Crystal; Space group; Case; Method; Remark; Average volume per atom [Å^3/atom]
La-Au-Ga compound LaAuGa6; P4/mmm, No. 123; (100)-plane biaxial strain: +2%; PBEsol; -; 19.6
TeS2; R-3m; -2% biaxial strain in the (0001) plane; PET-OMAD-S+D3(BJ) (machine-learned potential); doubtful: it relaxed to a cell whose proportions differ from the given one's by over 8%; 22.0